Compound	Space group	Theory	Total magnetic moment per atom [μB/atom]
K3Ba2CeO6 (potassium barium cerium oxide)	C2/m	r2SCAN	0.08
Li2Cr3NbO8	P63mc	r2SCAN+U	0.00